Compound & Theory & Remark & Log10 of the doping limit per cm³ \\
\hline
WS$_2$ containing 10^19.6 Nb atoms/cm³, grown at 1050 °C and anion richness 0.6 (0 = anion-poor, 1 = anion-rich) & our DFT code (r²SCAN) & in holes, at the solubility limit & 20.72 \\
4H-SiC, doped with 10^20.4 cm⁻³ Al, grown at 2025 °C with anion share 1 and 10^−0.5 bar of hydrogen & VASP (PBEsol with hybrid band edges) & hydrogen from H2 or its compound with the anion, whichever gives it the lower chemical potential; in holes, at the solubility limit & 17.73 \\